Simulation summary

formula, symmetry, case, theory, HSE06 generalized Kohn–Sham gap underlying the G₀W₀ calculation [eV]
InNa3O6SnV, No. 5, start: HSE06, DFT (HSE06), 1.15
B2FeO6V, No. 14, -, DFT (HSE06), 2.55
FeMo3O6, No. 7, start: HSE06, DFT (HSE06), 1.45
CuMgNiO3, No. 8, start: HSE06, DFT (HSE06), 3.03